{"formula": "tetragonal MnFe2Al3", "sg": "P4/mmm", "xc": "DFT-PBEsol", "remark": "without LO-TO splitting", "highest Γ-point phonon frequency [cm^-1]": 354}
{"formula": "hexagonal Hf4C2AsS", "sg": "P-6m2", "xc": "SevenNet-l3i5 (machine-learned potential)", "remark": "without LO-TO splitting", "highest Γ-point phonon frequency [cm^-1]": 565}
{"formula": "ZrSnS4", "sg": "Pmc21", "xc": "rVV10", "remark": "without LO-TO splitting", "highest Γ-point phonon frequency [cm^-1]": 326}
{"formula": "NiSnSb", "sg": "Pmn21", "xc": "MACE-MPA-0 (machine-learned potential)", "remark": "doubtful: it relaxed to a cell whose proportions differ from the given one's by over 8%; without LO-TO splitting", "highest Γ-point phonon frequency [cm^-1]": 229}
{"formula": "hexagonal HfAu2Al", "sg": "P63/mmc", "xc": "MACE-MPA-0 (machine-learned potential)", "remark": "without LO-TO splitting", "highest Γ-point phonon frequency [cm^-1]": 279}
{"formula": "monoclinic Ti6Ni2N", "sg": "C2/m", "xc": "PET-OMat-S (machine-learned potential)", "remark": "without LO-TO splitting", "highest Γ-point phonon frequency [cm^-1]": 581}
{"formula": "Ni6ZnGa8", "sg": "R-3", "xc": "DFT-PBEsol", "remark": "without LO-TO splitting", "highest Γ-point phonon frequency [cm^-1]": 279}
{"formula": "cubic Mg6In2N", "sg": "Fm-3m", "xc": "PET-MAD-S 1.6 (machine-learned potential)", "remark": "without LO-TO splitting", "highest Γ-point phonon frequency [cm^-1]": 442}